{"formula": "DyAgTe₂", "sg": "#113", "xc": "DFT (r2SCAN)", "B_0 [GPa]": 46}
{"formula": "HfGeS", "sg": "#129", "xc": "DFT (r2SCAN)", "B_0 [GPa]": 133}
{"formula": "FeCoSi", "sg": "#164", "xc": "DFT (r2SCAN)", "B_0 [GPa]": 245}
{"formula": "PaCl4F", "sg": "I4/m", "xc": "r²SCAN+rVV10", "B_0 [GPa]": 16}
{"formula": "Pm₂SiO₄Se", "sg": "#57", "xc": "DFT (r2SCAN)", "B_0 [GPa]": 113}
{"formula": "La4GaTe3", "sg": "P2/c", "xc": "DFT (r2SCAN)", "B_0 [GPa]": 53}
{"formula": "Y₂Ir₂Sn", "sg": "#15", "xc": "r²SCAN+rVV10", "B_0 [GPa]": 124}
{"formula": "HgZnPb₂Sb₄", "sg": "#82", "xc": "r²SCAN+rVV10", "B_0 [GPa]": 43}
{"formula": "NiAs-type PdTe", "xc": "DFT (r2SCAN)", "B_0 [GPa]": 105}
{"formula": "eulytite (Bi₄Si₃O₁₂)", "xc": "DFT (r2SCAN)", "B_0 [GPa]": 65}
{"formula": "Li₂EuGeSe₄", "sg": "#121", "xc": "DFT (r2SCAN)", "B_0 [GPa]": 38}
{"formula": "NiRu₃", "sg": "#194", "xc": "DFT (r2SCAN)", "B_0 [GPa]": 311}
{"formula": "Sm₃NiSi₂", "sg": "#62", "xc": "DFT-PBEsol", "B_0 [GPa]": 76}
{"formula": "MgHg₂Te₃", "sg": "#44", "xc": "DFT (r2SCAN)", "B_0 [GPa]": 39}
{"formula": "Cs₃KHg₂F₉", "sg": "#164", "xc": "r²SCAN+rVV10", "B_0 [GPa]": 47}
{"formula": "ThAgSn₂", "sg": "#139", "xc": "DFT (r2SCAN)", "B_0 [GPa]": 80}
{"formula": "ThRh₅As₂", "sg": "#71", "xc": "DFT (r2SCAN)", "B_0 [GPa]": 197}
{"formula": "L12 TiZn3", "sg": "Pm-3m", "xc": "DFT (r2SCAN)", "B_0 [GPa]": 112}
{"formula": "CaSc₉ZrO₁₅(BO₃)", "sg": "#176", "xc": "DFT (r2SCAN)", "B_0 [GPa]": 168}
{"formula": "ErCrTeO6", "sg": "P-31c", "xc": "r²SCAN+U", "B_0 [GPa]": 169}
{"formula": "LiMgPdSn-type TiFeCoAl", "xc": "DFT (r2SCAN)", "B_0 [GPa]": 207}
{"formula": "Ag₆SiO₄(SO₄)", "sg": "#141", "xc": "DFT (r2SCAN)", "B_0 [GPa]": 86}
{"formula": "UIrSi", "sg": "#62", "xc": "DFT (r2SCAN)", "B_0 [GPa]": 161}
{"formula": "BiReO₄", "sg": "#63", "xc": "DFT (r2SCAN)", "B_0 [GPa]": 148}